Simulation summary

formula	space group	case	method	result
rhombohedral iridium vanadium oxide (IrVO₃)	R3c, no. 161	-	r²SCAN+U	formation energy per atom -1.60 eV/atom
tetragonal LiPt₂Al intermetallic	I4/mmm, no. 139	-	DFT (r2SCAN)	atomic volume 13.3 Å³ per atom
orthorhombic yttrium aluminum nitride (YAl₃N₄)	Pca2₁, no. 29	-	DFT (r2SCAN)	formation energy per atom -1.66 eV/atom
tetragonal MoNi intermetallic	P4/nmm, no. 129	-	DFT (r2SCAN)	incompressibility 247 GPa
cubic Co₇Pt intermetallic	Fm-3m, no. 225	double counting: fixed, bands: r2scan, kelvin: 600	r²SCAN+DMFT at 600 K with a fixed double counting	magnetic-ion PDOS normalized to the total DOS at the poorer DMFT gap edge (0 when the gap is absent or determined by a wide band) 0.00 %
trigonal B4 Mo1 O3 Sc4	P-3m1, no. 164	-	DFT (r2SCAN)	magnetization M 0.00 μB per atom
monoclinic bismuth magnesium telluride (Bi₂Mg₁₀Te₇)	C2, no. 5	-	r²SCAN+rVV10	atomic volume 32.9 Å³ per atom
trigonal Cr2 Fe3 Mn3 O18 Sc4	P31m, no. 157	-	r²SCAN+U	atomic volume 10.8 Å³ per atom